At the ωB97X-D3(BJ) level, gaseous Ru(Me-amd)2(CO)2 (name: dicarbonylbis(N,N'-dimethylacetamidinato)ruthenium) shows a smallest N–Ru–N valence angle of 62 ° and a maximum bond angle θ(N-Ru-N) of 152 °.